Simulation summary

r2SCAN+rVV10 gives amorphous Hf54Y24Al11Ti11 oxide (remark: a learned potential made the glass; this method failed its lab check; its conductivities tend to be low) an Allen-Feldman thermal conductivity at 100 K of 0.409 W m⁻¹ K⁻¹, an Allen-Feldman thermal conductivity at 150 K of 0.574 W m⁻¹ K⁻¹, an Allen-Feldman thermal conductivity at 200 K of 0.697 W m⁻¹ K⁻¹, an Allen-Feldman thermal conductivity at 250 K of 0.787 W m⁻¹ K⁻¹, an Allen-Feldman thermal conductivity at 400 K of 0.931 W m⁻¹ K⁻¹ and an Allen-Feldman thermal conductivity at 500 K of 0.976 W m⁻¹ K⁻¹. r2SCAN+rVV10 gives amorphous Sb21Si15Te64 (remark: a learned potential made the glass; this method failed its lab check; its conductivities tend to be low) an Allen-Feldman thermal conductivity at 600 K of 0.127 W m⁻¹ K⁻¹.